Computed values

infinite-layer SrCuO2 [P4/mmm], +0.75% uniaxial strain along [100]; PET-OMAD-S (machine-learned potential); volume 13.0 Å³/atom
CsRb2KI4 [Cmmm]; DFT-LDA; volume 44.1 Å³/atom
BaSrAgBi [F-43m, no. 216], at 4 GPa; PBEsol+D3; volume 29.9 Å³/atom
In3GaAl2Sb6 [P-4m2, no. 115]; GGA-PBEsol; volume 31.6 Å³/atom